Simulation summary

ωB97X-D3(BJ) gives gaseous FeH(CO)2⁺ (triplet, cation of: dicarbonylhydridoiron) (remark: a ground state's spin is unsure; a structure keeps a stray imaginary mode) a distance between the iron and hydrogen atoms of 1.495 angstrom, a center–ligand internuclear distance R(Fe–C) of 1.919 angstrom, a ∠C–Fe–C of 169 deg, a smallest C–Fe–H bond angle of 84 deg and a largest C–Fe–H bond angle of 85 deg.